Calculated properties

AsGa [F-43m], substitutional Au on the Ga site at the As-core 30° Shockley partial, Burgers vector 1/6⟨112⟩, line along ⟨110⟩, glide plane (111), core structure: glide set, with its core atoms paired along the line, one defect per 16.0 Å of line / HSE06 on r2SCAN geometries (remark: not checked against measurements; includes the potential of a charged line, which depends on the cell) / charge transition level ε(0/-1) at the dislocation core, relative to the bulk VBM 0.58 eV